Computed values

Q: What does PBEsol give for tetragonal TiTaO4 (space group P-4m2)?
A: The D(E) averaged from about 0.2 eV below to about 0.2 eV above E_F is 0.734 states/eV per atom, the electron spin polarization in an energy window around E_F is 85.15 % and the largest local spin magnetic moment μ_spin is 0.688 μ_B.

Task: estimate the optB88-vdW result for RuAl2 (space group I4/mmm).
Answer: V/N 14.3 Å3/atom

Task: estimate the HSE06 result for RbTaO3 (space group Amm2) (on the lattice of KTaO3).
Answer: theoretical minimum direct band gap 4.018 eV

Task: estimate the PBE result for Zr4Si5P3 (space group Pm) (remark: doubtful: it includes the strain energy of another functional's geometry).
Answer: E_form -0.74 eV atom⁻¹